Computed values

Sc3Zr4Al (Immm, No. 71) was studied in r²SCAN, where its Sc 3d contribution to N(EF) in states per eV per Sc atom equals 0.63, its Zr 4d contribution to N(EF) in states per eV per Zr atom equals 0.85 and its Al 3p contribution to N(EF) in states per eV per Al atom equals 0.32.

Ba2Ag2Au (Amm2, No. 38) was studied in r²SCAN, where its Ba 5d contribution to N(EF) in states per eV per Ba atom equals 0.79, its Ag 4d contribution to N(EF) in states per eV per Ag atom equals 0.029 and its Au 5d contribution to N(EF) in states per eV per Au atom equals 0.045.